Simulation summary

* an O vacancy with added NH near the interface of amorphous Al2O3 on amorphous SiO2, 1.2 Å into the amorphous Al2O3 from interface 1: DFT-HSE06 (remark: one site in one model; shallow levels aren't counted; the passivant doesn't stay bonded at the defect; the defect moves or rebonds away from this site; a more oxidized form may be more stable; a charge that is stable in HSE06 wasn't tried in r2SCAN) stable charge with the Fermi level at the VBM of amorphous Al2O3 6 e, stable charge with the Fermi level at the CBM of amorphous Al2O3 0.00 e